Computed values

Ti3Mn3InSb [Amm2] / PET-OMat-S (machine-learned potential) (remark: without LO-TO splitting) / maximum zone-center phonon frequency (no LO-TO splitting) 284 cm⁻¹